Calculated properties

Ti5VPd4 in P4/mmm
functional: r2SCAN
cell volume per atom: 15.4 Å³/atom

Ag3AmF7 in Cm
functional: r2SCAN
cell volume per atom: 16.1 Å³/atom

Ta8Co in I4/mmm
functional: r2SCAN
cell volume per atom: 17.2 Å³/atom

Tl2Pb2USe6 in C2/m
functional: r2SCAN+rVV10
cell volume per atom: 31.6 Å³/atom

ScTaRu2 in Fm-3m
functional: r2SCAN
cell volume per atom: 15.8 Å³/atom

SrRhIrP2 in P3221
functional: r2SCAN
cell volume per atom: 18.5 Å³/atom

Nb6SI9 in P-1
functional: r2SCAN+rVV10
cell volume per atom: 31.5 Å³/atom

C19H14IN in P-1
functional: r2SCAN+rVV10
cell volume per atom: 10.4 Å³/atom

C10H15N3OS in P-1
functional: r2SCAN+rVV10
cell volume per atom: 9.1 Å³/atom

C18H38N4O7 in C2
functional: r2SCAN+rVV10
cell volume per atom: 8.1 Å³/atom

DyCu4In in F-43m
functional: r2SCAN
cell volume per atom: 15.3 Å³/atom

In3ThI7 in Cm
functional: r2SCAN+rVV10
cell volume per atom: 42.5 Å³/atom

AgMgIrF6 in P-31c
functional: r2SCAN
cell volume per atom: 14.1 Å³/atom

C18H32CuN2O8P2 in P-1
functional: r2SCAN+rVV10
cell volume per atom: 8.7 Å³/atom

TaWSe4 in P-6m2
functional: r2SCAN+rVV10
cell volume per atom: 21.5 Å³/atom

Y6In3O2 in I4/mmm
functional: r2SCAN
cell volume per atom: 24.6 Å³/atom

Gd2ZnFeO6 in R-3
functional: r2SCAN+U
cell volume per atom: 11.3 Å³/atom

LiGd3SiS7 in P63
functional: r2SCAN
cell volume per atom: 20.4 Å³/atom

Nb6PtAl in Pm-3
functional: r2SCAN
cell volume per atom: 17.3 Å³/atom

La3RhPd2In2Sn in Amm2
functional: r2SCAN
cell volume per atom: 23.8 Å³/atom

Sr3AuSn3Bi2 in P-62m
functional: r2SCAN+rVV10
cell volume per atom: 30.5 Å³/atom

BaPdAg2Ga4 in R-3m
functional: r2SCAN
cell volume per atom: 20.7 Å³/atom

SrCoPoO5 in C2/c
functional: r2SCAN+U
cell volume per atom: 14.8 Å³/atom

Y2PtAg in P21/m
functional: r2SCAN
cell volume per atom: 23.2 Å³/atom